Relaxed structures from a DFT study of these cases:
- a 2-atom Zn cluster on Mo(110), with half a layer of O in threefold hollows (2×1)
- a single Zn adatom on Mo(110), with half a layer of O in threefold hollows (2×1)
- a 3-atom Zn cluster on Mo(110), with half a layer of O in threefold hollows (2×1)
- a 4-atom Zn cluster on Mo(110), with half a layer of O in threefold hollows (2×1)
- a 5-atom Zn cluster on Mo(110), with half a layer of O in threefold hollows (2×1)
- a 6-atom Zn cluster on Mo(110), with half a layer of O in threefold hollows (2×1)

They can include metastable forms and reference structures, such as a clean host or a free molecule. Learned potentials proposed many of the starting structures, and made any amorphous part.

A slab (Mo64O8Zn6), relaxed in PBEsol with the first 32 atoms held:
78
Lattice="10.8912 0 0 -3.6304 10.2683 0 0 0 26.3" pbc="T T F"
Mo 0.908 1.284 2
Mo 3.63 1.284 2
Mo 6.353 1.284 2
Mo 9.076 1.284 2
Mo 0 3.851 2
Mo 2.723 3.851 2
Mo 5.446 3.851 2
Mo 8.168 3.851 2
Mo -0.908 6.418 2
Mo 1.815 6.418 2
Mo 4.538 6.418 2
Mo 7.261 6.418 2
Mo -1.815 8.985 2
Mo 0.908 8.985 2
Mo 3.63 8.985 2
Mo 6.353 8.985 2
Mo 0 0 4.223
Mo 2.723 0 4.223
Mo 5.446 0 4.223
Mo 8.168 0 4.223
Mo -0.908 2.567 4.223
Mo 1.815 2.567 4.223
Mo 4.538 2.567 4.223
Mo 7.261 2.567 4.223
Mo -1.815 5.134 4.223
Mo 0.908 5.134 4.223
Mo 3.63 5.134 4.223
Mo 6.353 5.134 4.223
Mo -2.723 7.701 4.223
Mo 0 7.701 4.223
Mo 2.723 7.701 4.223
Mo 5.446 7.701 4.223
Mo 3.619 1.288 6.427
Mo 9.063 1.307 6.407
Mo 2.711 3.863 6.416
Mo 8.144 3.866 6.398
Mo -0.903 6.43 6.442
Mo 1.807 6.447 6.418
Mo 4.547 6.439 6.442
Mo 7.248 6.431 6.397
Mo -1.823 8.98 6.443
Mo 0.896 9.003 6.419
Mo 3.632 9.009 6.444
Mo 6.339 9.01 6.398
Mo 0.897 1.287 6.458
Mo 6.335 1.287 6.45
Mo 0.005 3.855 6.454
Mo 5.423 3.86 6.458
Mo 10.782 0.094 8.572
Mo 1.781 2.516 8.638
Mo 7.245 2.485 8.606
Mo 4.438 2.703 8.641
Mo 9.838 2.663 8.627
Mo 0.88 5.067 8.614
Mo 6.35 5.103 8.624
Mo 3.549 5.234 8.631
Mo 8.948 5.214 8.598
Mo 5.452 7.662 8.621
Mo 2.608 7.807 8.629
Mo 8.075 7.795 8.566
Mo 4.536 10.221 8.628
Mo 5.329 0.072 8.664
Mo 0.015 7.651 8.663
Mo -0.929 10.193 8.652
O 1.312 0.86 9.801
O 6.799 0.861 9.796
O 0.416 3.433 9.835
O 5.064 6.06 9.807
O -1.414 8.54 9.789
O 4.108 8.615 9.782
O 6.061 3.476 9.938
O -0.457 6.007 9.857
Zn 3.792 1.227 10.745
Zn 7.897 4.007 10.724
Zn 3.135 3.687 10.849
Zn 2.195 6.257 10.766
Zn -1.003 4.98 11.601
Zn 1.245 4.357 12.216
